Simulation summary

SrAuSn3 [I4mm, #107] by r2SCAN => crystal density 7.66 g/cc, energy relative to competing phases 46 meV/atom, cohesive energy Ec 3.44 eV atom⁻¹, D(EF) 0.27 per eV per atom
manganese tetrafluoride (MnF4) [Pna21, #33] by r2SCAN+U => crystal density 2.10 g/cc, energy relative to competing phases 22 meV/atom
Na2SrCdSb2 [Pmn21, #31] by r2SCAN => crystal density 4.60 g/cc, cohesive energy Ec 2.42 eV atom⁻¹
ordered Rb0.5Na0.5MgF3 [I4mm, #107] by r2SCAN => crystal density 3.54 g/cc, energy relative to competing phases 36 meV/atom, cohesive energy Ec 4.54 eV atom⁻¹
CaCuO2 [Amm2, #38] by rev-vdW-DF2 => crystal density 4.60 g/cc, energy relative to competing phases 41 meV/atom
Hf3ZnN [Cmcm, #63] by r2SCAN+rVV10 => crystal density 12.65 g/cc, energy relative to competing phases -48 meV/atom, cohesive energy Ec 6.32 eV atom⁻¹, D(EF) 0.61 per eV per atom
Ba2PbO3 [C2, #5] by r2SCAN => crystal density 7.09 g/cc, cohesive energy Ec 4.83 eV atom⁻¹
Cs2LuF5 [Imm2, #44] by r2SCAN => crystal density 5.62 g/cc, cohesive energy Ec 4.92 eV atom⁻¹
CuBS2 [I-42d] by r2SCAN+rVV10 => crystal density 4.12 g/cc, energy relative to competing phases -23 meV/atom, cohesive energy Ec 4.61 eV atom⁻¹
NaSrCu2P2 [P-3m1] by r2SCAN => crystal density 4.24 g/cc, energy relative to competing phases 20 meV/atom, cohesive energy Ec 3.57 eV atom⁻¹, D(EF) 0.20 per eV per atom
Ti2NbAu [P42/mmc, #131] by r2SCAN+rVV10 => crystal density 9.55 g/cc, energy relative to competing phases 14 meV/atom, cohesive energy Ec 5.42 eV atom⁻¹, D(EF) 0.63 per eV per atom
Hg3Se2Cl2 [I213, #199] by r2SCAN+rVV10 => crystal density 7.42 g/cc, energy relative to competing phases -61 meV/atom, cohesive energy Ec 2.05 eV atom⁻¹ [measured: density = 7.65 g/cm³ (cubic, X-ray density)]
TlPaO3 [Pm-3m, #221] by r2SCAN => crystal density 9.57 g/cc, energy relative to competing phases -44 meV/atom, cohesive energy Ec 6.34 eV atom⁻¹
Ta4NiB [P4/mcc] by r2SCAN => crystal density 15.16 g/cc, energy relative to competing phases 30 meV/atom, cohesive energy Ec 7.52 eV atom⁻¹, D(EF) 0.45 per eV per atom
AgVTeO5 [P21/c, #14] by r2SCAN => crystal density 5.46 g/cc, energy relative to competing phases -2 meV/atom, cohesive energy Ec 4.56 eV atom⁻¹
MnSbSe2I [C2/m, #12] by r2SCAN+rVV10 => crystal density 5.68 g/cc, energy relative to competing phases -2 meV/atom, cohesive energy Ec 3.22 eV atom⁻¹